Simulation summary

compound, space group, case, theory, remark, result, measured
Nb3TaAl8, Cm, -, PET-OMAD-S (machine-learned potential), -, cell volume per atom 15.9 Å³ per atom, -
NiCu2, Fm-3m, "(111) surface, 15.9 Å film", PET-OMat-S (machine-learned potential), -, γ_surf 1.18 J m-2, -
LuNi2B2C, I4/mmm, -, DFT-PBEsol, -, a-axis lattice constant 3.432 Å; lattice constant c 10.46 Å, a = 3.472 Å (298 K)
NbTaC2, "P-6m2, hexagonal", "(11-20) surface, 7.6 Å slab", DFT-PBEsol, -, γ_surf 2.76 J m-2, -
RuVSi, "F-43m, cubic", -, PET-OMat-S (machine-learned potential), -, E_f -0.26 eV/atom, -
SrAgCoAs2, P4/nmm, -, DFT-PBE, without LO-TO splitting, highest Γ-point phonon frequency 250 cm^-1, -
GaInSc2N4, "P21/m, monoclinic", "Ti_Ga, 1/4 substitution", DFT-PBEsol, -, substitution energy E_sub -3.05 eV, -
Sn2Sb2Se5, Cm, "(010) surface, 5.9 Å film", DFT-PBE, -, γ_surf 0.05 J m-2, -